DFT results

Compound	Symmetry	Theory	Cell volume per atom [A^3/atom]
As<sub>2</sub>NiO<sub>4</sub>	P4<sub>2</sub>/mbc	r2SCAN+U	13.8
Cr<sub>2</sub>Cu<sub>5</sub>Ga<sub>3</sub>	P4/nmm	r²SCAN	13.0